Calculated properties

## a free-standing (011) film of 8 cation layers cut from polar orthorhombic (Pca21) HfO2, polar axis c, bare
r2SCAN+rVV10 results
remark: not checked against measurements; it may have no barrier to the lower form; only metastable
avg. bond length (cation layer no. 7 from the +P surface): 2.118 angstrom
avg. bond length (cation layer no. 8 from the +P surface): 2.075 angstrom